First-principles data

γ-titanium aluminide(110) (P4/mmm) (film 12.0 angstroms in thickness) was studied in r2SCAN, where its work function equals 4.13 eV.
When the (111) surface of Ni (Fm-3m) is measured, the work function is 5.22 eV (fcc, single crystal, (111) face, thermionic emission). Within PBE, the (111) surface of Ni (Fm-3m) (16.0 Å film) is found to have a work function of 5.09 eV.
When the (10-10) surface of Os (P63/mmc) is measured, the work function is 5.34 eV (single crystal, (10-10) face). hexagonal osmium(101̄0) (P6₃/mmc) (film 11.9 angstroms in thickness) was studied in r2SCAN, where its work function equals 5.13 eV.
hexagonal palladium(II) selenide(112̄0) (P6₃/mmc) (film 3.9 angstroms in thickness) was studied in PBE, where its work function equals 4.72 eV.